DFT results

Calculations on orthorhombic CrRhIr$_{2}$ [Amm2] with DFT-r2SCAN yield a net magnetic moment of 0.14 μB per atom.